Computed values

Task: estimate the r2SCAN result for Be_Si at the Si core of the basal-plane 90° Shockley partial dislocation in C1 Si1 (P63mc, hexagonal) (4H polytype, Burgers vector 1/3⟨1-100⟩, line along ⟨11-20⟩, glide plane (0001), core structure: glide set, with the double-period reconstruction, one defect per 12.3 Å of line) (remark: this method missed its lab check in Si).
Answer: binding energy to the dislocation (positive = attractive) at a Fermi level 0.48 eV above the VBM 3.26 eV and binding energy to the dislocation (positive = attractive) at a Fermi level 2.4 eV above the VBM 0.29 eV

Q: What does r2SCAN give for 90° Shockley partial dislocation with an Ta interstitial in Si (Fd-3m, cubic) (Burgers vector 1/6⟨112⟩, line along ⟨110⟩, glide plane (111), core structure: glide set, with the single-period reconstruction, one defect per 15.4 Å of line) (remark: this method missed its lab check; the clean core has a lower form, which was corrected for)?
A: The binding energy to the dislocation (positive = attractive) at a Fermi level 0.08 eV above the VBM is 0.88 eV and the binding energy to the dislocation (positive = attractive) at a Fermi level 0.59 eV above the VBM is 0.88 eV.

Task: estimate the HSE06 on r2SCAN geometries result for C_Ga at the Ga core of the Lomer edge dislocation in As1 Ga1 (F-43m, cubic) (Burgers vector 1/2⟨110⟩, line along ⟨110⟩, glide plane (001), core structure: 5/7 ring, one defect per 16.0 Å of line) (remark: the same calculation in r2SCAN missed its lab check in Si; includes the potential of a charged line, which depends on the cell; the crystal between the cell's cores is strongly sheared).
Answer: defect–dislocation binding energy for q = +1, positive for attraction 2.27 eV

Task: estimate the HSE06 on r2SCAN geometries result for Ge_In at the In core of the 30° Shockley partial dislocation in In1 P1 (F-43m, cubic) (Burgers vector 1/6⟨112⟩, line along ⟨110⟩, glide plane (111), core structure: glide set, with its core atoms paired along the line, one defect per 16.7 Å of line) (remark: the same calculation in r2SCAN missed its lab check in Si; includes the potential of a charged line, which depends on the cell).
Answer: defect–dislocation binding energy for q = +1, positive for attraction 0.94 eV